Computed values

| crystal | symmetry | case | functional | result |
|---|---|---|---|---|
| SnGe7Se5Te3 | Pm | - | rev-vdW-DF2 | formation enthalpy -0.19 eV atom⁻¹ |
| In3As2Sb | Cm | Cm-type order, 44% pairs of dissimilar atoms | PET-OMAD-S (machine-learned potential) | V/N 30.3 Å3/atom |